Calculated properties

La2Si3O9 (P6_3/m, No. 176) by r²SCAN, harmonic -> r2SCAN frequency of the lowest optical mode at Γ (negative values denote imaginary frequencies) 71 1/cm, r2SCAN maximum zone-center phonon frequency without the nonanalytic correction 1079 1/cm, lowest r2SCAN phonon frequency at zone-boundary points q = G/2 (negative if imaginary) 43 1/cm, softest unstable phonon frequency calculated with the r2SCAN functional (negative, or 0 if there is none) 0 1/cm, max. phonon freq. (r2SCAN) 1088 1/cm, average phonon frequency (r2SCAN) 455 1/cm
CdSe2O5 (C2/c, No. 15) by r²SCAN, harmonic -> r2SCAN frequency of the lowest optical mode at Γ (negative values denote imaginary frequencies) -24 1/cm, r2SCAN maximum zone-center phonon frequency without the nonanalytic correction 874 1/cm, lowest r2SCAN phonon frequency at zone-boundary points q = G/2 (negative if imaginary) -33 1/cm, softest unstable phonon frequency calculated with the r2SCAN functional (negative, or 0 if there is none) -33 1/cm, max. phonon freq. (r2SCAN) 912 1/cm
NbCuSi (Pnma, No. 62), element: Cu by r²SCAN, harmonic -> r2SCAN frequency of the lowest optical mode at Γ (negative values denote imaginary frequencies) 93 1/cm, r2SCAN maximum zone-center phonon frequency without the nonanalytic correction 396 1/cm, lowest r2SCAN phonon frequency at zone-boundary points q = G/2 (negative if imaginary) 77 1/cm, softest unstable phonon frequency calculated with the r2SCAN functional (negative, or 0 if there is none) 0 1/cm, max. phonon freq. (r2SCAN) 411 1/cm, average phonon frequency (r2SCAN) 240 1/cm